amorphous In-Ga-Zn oxide (In:Ga:Zn = 1:3:2), Ga atom (with a share of the trapped electrons; neighbours O at 1.91, 1.92 and 1.95 Å; nearest metal Zn at 2.37 Å; 2.94 Å from the defect) at interstitial H (charge -1; as a hydroxyl; nearest metals Ga at 2.3 Å, Zn at 2.5 Å, Ga at 2.8 Å, Zn at 2.8 Å and Ga at 2.9 Å) by DFT (r2SCAN) (remark: such values missed their lab check; a learned potential made the glass; metals trap two of the electrons, and in HSE06 such forms are almost never as stable as charge +1) → C_Q(⁷¹Ga) -26.2 MHz, quadrupole asymmetry parameter η 0.03
Ta(NH2)Cp2 adsorbed on N-terminated ε-TaN(10-11) by optB88-vdW//rev-vdW-DF2 (remark: the same calculation in rev-vdW-DF2 missed its lab check) → formation energy (reference phases: Ta(s), CH₄(g), NH₃(g), H₂(g)) 6.84 eV
gas-phase ligand exchange Rh(CH2CHCHCH2)Cp + AlH3 → RhH(CH2CHCHCH2) + AlH2Cp by ωB97M-V//ωB97X-D3(BJ) (remark: not checked against measurements) → reaction enthalpy ΔHr (298 K) 150.5 kJ mol⁻¹, ΔG of reaction at 100 °C and 1 bar 131.7 kJ mol⁻¹, ΔG of reaction at 200 °C and 1 bar 126.5 kJ mol⁻¹, ΔG of reaction at 300 °C and 1 bar 121.4 kJ mol⁻¹, ΔG of reaction at 400 °C and 1 bar 116.3 kJ mol⁻¹
gas-phase abstraction pathway from RhH(CO)₄ + CH₃ to Rh(CO)₄ + CH₄ by PBE0-D3(BJ)//ωB97X-D3(BJ) (remark: the same calculation in ωB97M-V missed its lab check on activation energies) → doublet TS enthalpy relative to isolated reactants (T = 298 K) -6.3 kJ mol⁻¹
aminated m-HfO₂(001) with 3.8 bridging NH₂ and 3.8 bridging OH per nm², etch step *Hf + *OH + HF(g) + NH3(g) → *Hf-F + H2O(g) + NH3(g) (HF turning OH into H2O, with NH3 as the proton's relay), simulation cell with a 1.06 nm² cross-section parallel to the surface by transition-state theory on HSE06-D3(BJ)//r²SCAN+rVV10 (remark: not checked against measurements; the barrier may be largely the molecule's release from another site; the products lie above the transition state; the surface is metastable, as it has a lower form) → log10 of the first-order rate constant in s⁻¹ for reaction of the adsorbed reactant at 25 °C 2.6, log10 of the first-order rate constant in s⁻¹ for reaction of the adsorbed reactant at 250 °C 6.9, log10 of the first-order rate constant in s⁻¹ for reaction of the adsorbed reactant at 600 °C 9.2
CH₃C(CH₂)CH₃ on Si-terminated hexagonal MoSi₂(101̄1) by rev-vdW-DF2 → minimum adsorbate–surface C–Si distance 1.91 Å, largest C-C bond length inside the adsorbate 1.55 Å
H-terminated Si(111) (one H per top-layer Si atom), surface Si atom (bonded to 3 Si, and to C of the adsorbate; 0.1 Å below the adsorbate-free surface's top heavy atom) beside reacted CF2 (turned into CHF2 (with H from the slab, on Si)), coverage 0.87 × 10¹⁴ cm⁻² by r²SCAN on r²SCAN+rVV10 geometries (remark: other products may be lower) → Bader effective charge of silicon in the ground state 0.52 e, final-state Bader charge of Si, including the core-hole charge -0.78 e
an isolated pair of neutral As and In atoms, lowest electronic state found, positive if the In end is positive by scalar-relativistic r²SCAN → electric dipole moment at an internuclear distance of 0.7 Å 1.21 D, electric dipole moment at an internuclear distance of 0.8 Å -1.08 D, electric dipole moment at an internuclear distance of 0.9 Å -0.79 D, electric dipole moment at an internuclear distance of 1 Å -0.18 D, electric dipole moment at an internuclear distance of 1.1 Å 0.30 D, electric dipole moment at an internuclear distance of 1.2 Å 0.70 D
β-Si₃N₄(0001) surface with 6.0 F atoms and 6.0 NH groups per nm², etch step (*N)2(*NH)SiF + HF(g) → (*N)2SiF2···*NH2 (HF adding across the Si-N back bond (to *NH)), computational cell spanning 1.50 nm² in the surface plane by transition-state theory on r²SCAN+rVV10 (remark: this method missed its lab check on barriers) → log10 reaction rate (s⁻¹ per free site, from gas, 1 Torr, 25 °C) -12.2, log10 reaction rate (s⁻¹ per free site, from gas, 1 Torr, 250 °C) -6.0, log10 reaction rate (s⁻¹ per free site, from gas, 1 Torr, 600 °C) -2.7, base-10 logarithm of the first-order rate constant in s⁻¹ for reaction of the adsorbed reactant at 25 °C -6.7, base-10 logarithm of the first-order rate constant in s⁻¹ for reaction of the adsorbed reactant at 250 °C 0.9
gaseous SiH2Me⁻, singlet, anion of: dihydrido(methyl)silicon by ωB97X-D3(BJ) → Hirshfeld charge q(Si) -0.37 e, net Hirshfeld charge on each monatomic H ligand of the central Si -0.17 e, net Hirshfeld charge on the Me ligand -0.30 e
calcium-doped TiO₂ anatase (1 Ca in place of titanium and 1 vacant oxygen site in 8 formula units), lowest-energy configuration found, zero stress, space group Cm, ideal anatase axes with a ≤ b by DFT (LDA) (remark: not checked against measurements; the anatase cell is probably only metastable) → cell parameter a 3.718 Å, unit-cell dimension b 3.774 Å, lattice constant c 10.008 Å, formula-unit volume 35.11 Å³, max(abs(α − 90°), abs(β − 90°), abs(γ − 90°)) 0.2 deg
α-aluminum oxide, P substitutional on O, q = 0, S = 1/2, approximately C2 symmetry by r²SCAN on HSE06 geometries → spin population summed over all Al atoms 0.10 electrons, spin population summed over all O atoms 0.27 electrons, spin population summed over all P atoms 0.63 electrons
reaction HfCl* → Hf* + Cl* on Si-terminated HfSi(210) (axes b < c < a) by r²SCAN+rVV10//rev-vdW-DF2 (remark: the same calculation in rev-vdW-DF2 missed its lab check) → transition-state energy relative to the adsorbed reactant 1.30 eV
a 5-atom Pt cluster on Cu(111), lowest flat-lying form by r²SCAN+rVV10 → shortest Pt-Pt distance in the cluster 2.56 Å, shortest adsorbate–Cu(surface) distance 2.49 Å, sum of the Bader charges of the cluster atoms -1.38 e, Hirshfeld-partitioned net spin moment on the supported cluster 0.9 Bohr magnetons, E_adh (vs. isolated cluster at its as-adsorbed geometry, positive if bound) 12.48 eV
Al–ligand bond cleavage on Al-terminated γ-TiAl(110) (Al(N(CH₃)₂)2F* → Al(N(CH₃)₂)F* + N(CH₃)₂*) by harmonic transition-state theory on RPBE//rev-vdW-DF2 → log10 of the rate constant of the forward reaction in s⁻¹ at 200 °C 3.4, log10 of the rate constant of the forward reaction in s⁻¹ at 300 °C 5.2, log10 of the rate constant of the forward reaction in s⁻¹ at 400 °C 6.4, log10 of the site-normalized backward rate constant in s⁻¹ at unit coverages, 300 °C 6.1, log10 of the reactive sticking coefficient at 300 °C -1.5
OSG network (SiCOH) of composition Si₃₀C₁₀O₅₅H₃₀ with a third as many CH3 groups as silicon atoms, reaction Si-CH3 + NH3 → Si-NH2 + CH4 of one molecule with one Si-CH3 bond, for one representative 1.83 Å Si–C bond, attacked Si coordinated by 3 O and 1 C, leaving C by 3 H and 1 Si, at 110°, 111° and 111° to the breaking bond by r²SCAN+rVV10 (remark: barely checked against measurements; the glass is a bond-switching model; probably about 0.2 eV too low, to judge by coupled cluster on molecules) → ΔE‡ (relative to the separated gas molecule and glass) 2.09 eV, activation energy relative to the molecule's lowest-energy state next to the bond 2.47 eV